Simulation summary

Compound; Symmetry; System; Theory; Electron band mass [m0]
InGa2Al2As5; Cm, no. 8; +2% uniaxial strain along [010]; r2SCAN meta-GGA; 0.06
Cu2Al2SSe3; C2, no. 5; -; DFT (PBEsol); 0.14